Computed values

transition-state theory with Eckart tunneling on PW6B95-D3(BJ)//ωB97X-D3(BJ) predicts that the oxidative addition Pt(CH₂CHCH₂)₂(g) + Si₂H₆(g) → Pt(CH₂CHCH₂)₂(SiH₃)₂(g) (remark: the same calculation in ωB97M-V missed its lab check on rates; may be far slower at low pressure) has a log10 k_HPL at 100 °C (k in cm³/molecule/s) of -20.7, a log10 k_HPL at 200 °C (k in cm³/molecule/s) of -19.4, a log10 k_HPL at 300 °C (k in cm³/molecule/s) of -18.6 and a log10 k_HPL at 400 °C (k in cm³/molecule/s) of -18.0. transition-state theory with Eckart tunneling on ωB97M-V//ωB97X-D3(BJ) gives the gas-phase reaction Hf(N(CH3)2)4 + cyclo[NHSiH2NHSiH2] → Hf(NHSiH2NHSiH2N(CH3)2)(N(CH3)2)3 (second reactant: a molecular model of a silazane ring of two Si; surface modeled: silicon nitride) (remark: not checked against measurements; a structure keeps a stray imaginary mode; overstated, as the saddle lies below the reactants) a log10 k_HPL at 100 °C (k in cm³/molecule/s) of -9.6, a log10 k_HPL at 200 °C (k in cm³/molecule/s) of -9.7, a log10 k_HPL at 300 °C (k in cm³/molecule/s) of -10.5 and a log10 k_HPL at 400 °C (k in cm³/molecule/s) of -11.4. transition-state theory with Eckart tunneling on ωB97M-V//ωB97X-D3(BJ) gives the gas-phase reaction Si(OCH3)3(CH2CH2CH3) + cyclo[CH2SiH2CH2SiH2] → Si(OCH3)2(CH2CH2CH3)(CH2SiH2CH2SiH2OCH3) (second reactant: a molecular model of a carbosilane ring of two Si; surface modeled: a low-k organosilicate) (remark: not checked against measurements) a log10 k_HPL at 100 °C (k in cm³/molecule/s) of -37.8, a log10 k_HPL at 200 °C (k in cm³/molecule/s) of -33.4, a log10 k_HPL at 300 °C (k in cm³/molecule/s) of -30.4 and a log10 k_HPL at 400 °C (k in cm³/molecule/s) of -28.3. transition-state theory with Eckart tunneling on PBE0-D3(BJ)//ωB97X-D3(BJ) gives the gas-phase reaction Hf(CH3O)3Cp + cyclo[OSiH2OSiH2] → Hf(OSiH2OSiH2OCH3)(CH3O)2Cp (second reactant: a molecular model of a siloxane ring of two Si; surface modeled: silica) (remark: not checked against measurements; in ωB97M-V at 300 °C it's limited by collisions, so only an upper bound; overstated, as the saddle lies below the reactants) a log10 k_HPL at 100 °C (k in cm³/molecule/s) of -9.6, a log10 k_HPL at 200 °C (k in cm³/molecule/s) of -9.5, a log10 k_HPL at 300 °C (k in cm³/molecule/s) of -9.5 and a log10 k_HPL at 400 °C (k in cm³/molecule/s) of -9.5. transition-state theory with Eckart tunneling on r2SCAN-D4//ωB97X-D3(BJ) (ωB97X-V for some structures) predicts that the gas-phase reaction Ru(C6H6) + Si(NH2)4 → RuH(NHSi(NH2)3)(C6H6) (second reactant: a molecular model of an amino group; surface modeled: silicon nitride) (remark: not checked against measurements; in ωB97M-V at 300 °C it's limited by collisions, so only an upper bound; another of the model's groups binds in the highest saddle, which may lie too low; needs a change of spin, so may be far slower; overstated, as the saddle lies below the reactants) has a log₁₀ k∞ at 100 °C (singlet PES, k∞ in cm³ molec⁻¹ s⁻¹) of -9.5, a log₁₀ k∞ at 200 °C (singlet PES, k∞ in cm³ molec⁻¹ s⁻¹) of -9.5, a log₁₀ k∞ at 300 °C (singlet PES, k∞ in cm³ molec⁻¹ s⁻¹) of -9.5 and a log₁₀ k∞ at 400 °C (singlet PES, k∞ in cm³ molec⁻¹ s⁻¹) of -9.4. transition-state theory with Eckart tunneling on PBE0-D3(BJ)//ωB97X-D3(BJ) predicts that the gas-phase reaction HfCp2Cl2 + cyclo[NHSiH2NHSiH2] → Hf(cyclo[NSiH2NHSiH2])CpCl2 + CpH (second reactant: a molecular model of a silazane ring of two Si; surface modeled: silicon nitride) (remark: not checked against measurements; a structure keeps a stray imaginary mode) has a log10 k_HPL at 100 °C (k in cm³/molecule/s) of -30.2, a log10 k_HPL at 200 °C (k in cm³/molecule/s) of -27.2, a log10 k_HPL at 300 °C (k in cm³/molecule/s) of -25.2 and a log10 k_HPL at 400 °C (k in cm³/molecule/s) of -23.7. transition-state theory with Eckart tunneling on PW6B95-D3(BJ)//ωB97X-D3(BJ) predicts that the gas-phase protolysis MnCp2 + N2H4 → Mn(NH2NH)Cp + CpH (remark: the same calculation in ωB97M-V missed its lab check on rates; a ground state's spin is unsure) has a log10 k_HPL at 100 °C (k in cm³/molecule/s) of -24.9, a log10 k_HPL at 200 °C (k in cm³/molecule/s) of -22.6, a log10 k_HPL at 300 °C (k in cm³/molecule/s) of -21.0 and a log10 k_HPL at 400 °C (k in cm³/molecule/s) of -19.9. transition-state theory with Eckart tunneling on CCSD(T)//ωB97X-D3(BJ) predicts that the O-transfer channel of the gas-phase RhCl(CO)₂ + N₂O reaction leading to RhOCl(CO)₂ + N₂ (remark: the same calculation in ωB97M-V missed its lab check on rates; needs a change of spin, so may be far slower; its basis overbinds saddles with such heavy atoms, so the barrier is probably too low) has a log₁₀ k∞ at 100 °C (singlet PES, k∞ in cm³ molec⁻¹ s⁻¹) of -25.5, a log₁₀ k∞ at 200 °C (singlet PES, k∞ in cm³ molec⁻¹ s⁻¹) of -22.9, a log₁₀ k∞ at 300 °C (singlet PES, k∞ in cm³ molec⁻¹ s⁻¹) of -21.1 and a log₁₀ k∞ at 400 °C (singlet PES, k∞ in cm³ molec⁻¹ s⁻¹) of -19.8.